r²SCAN+rVV10 gives MnW18S35 [P3m1] a largest atomic moment of 3.97 μB, a magnetisation of 0.00 T and a lead of parallel spins over the best other order of -1 meV per magnetic atom. DFT-r2SCAN gives BaPt2O4 [P-1] a density of 9.72 g/cm³, an energy above competing phases of -36 meV/atom, a cohesive energy of 4.96 eV/atom and a states at Fermi level of 0.30 per eV per atom. DFT-r2SCAN gives GeSiSe4 [I-4] a volume of 54.1 Å³ per atom. DFT-r2SCAN gives copper dissolved at low concentration in Ti4GeN2 [Cmcm] a heat of solution of Cu of 0.12 eV, a heat of solution of Cu at saturation of 0.12 eV, a change of volume by one atom of Cu of -2.0 Å³ and an excess of the heat at saturation over that from the element of 0.00 eV.